Within HISS, an interstitial N2 molecule in amorphous In-Zn oxide (In:Zn = 5:1) (at a site beside a void where it rests at charge 0 as an N2 molecule, with N bonded to no metal, and N bonded to In at 2.61 Å, Fermi level at the conduction band minimum, against N2 gas) (remark: a learned potential made the glass; not checked against measurements; without dispersion; one site in one model) is found to have an energy required to form the defect in charge state 0 of 1.11 eV.
an O vacancy near the interface of Al2O3 on 4H-SiC(0001) (2.9 Å into the amorphous Al2O3 from interface 1, the Si face, (0001), of 4H-SiC against Al2O3, at a site bonded to 3 Al, Fermi level at the VBM of 4H-SiC, against O2 molecules) was studied in HISS (remark: one site in one model; includes a wider rearrangement of the stack; not converged with the cell's size; a lower structure may be missing; not checked against measurements), where its formation energy of the +2 charge state equals 2.09 eV.